optB88-vdW//r2SCAN+rVV10 gives the reaction Ir(MeCp)(chd) → Ir(MeCp)* + chd* (Ir(MeCp)(chd) = (1,3-cyclohexadiene)(methylcyclopentadienyl)iridium) on bare Ru(0001) (1.01 nm² cell) (remark: not checked against measurements) a reaction energy to the adsorbed products relative to the separated reactants (annealed surface) of -3.70 eV.
r2SCAN+rVV10 predicts that the reaction O-H* + MoO2Cl2 → O-MoO2Cl* + HCl at a full inhibitor layer of (dimethylamino)trimethylsilane (bound by SiMe3(NMe2) + H* → SiC3H9* + C2H7N; 3.1 per nm²), less one molecule per cell, on hydroxylated monoclinic HfO2(-111) slab with a terminal OH density of 2.3 nm⁻² and a bridging OH density of 2.3 nm⁻² (1.31 nm² periodic slab model) (remark: not checked against measurements; the reference layer relaxed to a lower form) has a ΔE_r for forming the adsorbed products from the non-interacting reactants of -1.19 eV and a reaction energy between isolated reactants and isolated products of -0.93 eV.
transition-state theory on r2SCAN+rVV10 predicts that tricarbonyl(trimethylenemethane)ruthenium adsorbed on alpha-cristobalite SiO2(101) with 4.9 surface OCH3 sites/nm² (in-plane cell area 1.63 nm², pressure of the gas 10 Pa) (remark: not checked against measurements) has a log10 of the equilibrium fractional coverage by the intact molecule at 250 °C, ignoring reactions of -8.7.
transition-state theory on r2SCAN+rVV10 gives the reaction Ru(EtCp)2 → C14H17Ru* + H* (by C-H scission, on the surface's metal atoms; Ru(EtCp)2 = bis(ethylcyclopentadienyl)ruthenium) at a full inhibitor layer of benzaldehyde (bound by benzaldehyde → benzaldehyde*; 2.2 per nm²) on bare TiN(100) (1.78 nm² cell, gas at 10 Pa) (remark: not checked against measurements; assumes that the H is carried off; from a constrained structure, not a true saddle; other bonds change too; with estimated vibrations) a log₁₀ of the net reaction rate per surface site (s⁻¹) at 150 °C, side reactions ignored of -12.2, a log₁₀ of the net reaction rate per surface site (s⁻¹) at 250 °C, side reactions ignored of -10.1 and a log₁₀ of the net reaction rate per surface site (s⁻¹) at 350 °C, side reactions ignored of -8.6.
transition-state theory on r2SCAN+rVV10 predicts that the reaction Hf(MeCp)2Me2 → Hf(MeCp)Me2* + MeCp* (Hf(MeCp)2Me2 = dimethylbis(methylcyclopentadienyl)hafnium) at a full inhibitor layer of acetic acid (bound by AcOH → C2H3O2* + ½ H2; 7.4 per nm²), less one molecule per cell, on W (110), bare (in-plane cell area 1.48 nm², pressure of the gas 10 Pa) (remark: not checked against measurements; a surface atom is drawn up, over an unknown barrier; from a constrained structure, not a true saddle; its electronic state is in doubt; the inhibitors move aside, over an unknown barrier; with estimated vibrations) has a log10 of the prefactor of the reaction from the adsorbed state in s⁻¹ at 250 °C of 11.3 and a common logarithm of the forward reaction rate coefficient (per second, from the adsorbed state) at 250 °C of -50.5.
r2SCAN+rVV10 gives the reaction HfCp(NMe2)3 → Hf(C5H5)(NMe2)2* + NMe2* (HfCp(NMe2)3 = (cyclopentadienyl)tris(dimethylamido)hafnium) at a full inhibitor layer of butyltrihydroxysilane (bound by Si(nBu)(OH)3 → SiC4H11O3* + ½ H2; 5.4 per nm²) on Cu (111), bare (1.48 nm² periodic slab model) (remark: not checked against measurements; a surface atom is drawn up, over an unknown barrier; from a constrained structure, not a true saddle; its electronic state is in doubt; the reference layer relaxed to a lower form) a TS energy relative to separated reactants of 3.13 eV, an activation energy from the adsorbed state of 3.71 eV and a ΔE_TS, inhibited minus uninhibited surface, each at its best site of 3.90 eV.